With DFT (PBE), we obtain for spinel zinc gallate in Fd-3m, No. 227 a mean atomic volume of 10.8 A^3/atom.
Calculations on the (110) facet of Ba₂S₃ in I4₁md, No. 109 (6.5 Å thick layer) with hybrid DFT (HSE06) yield a calculated band gap of 2.70 eV.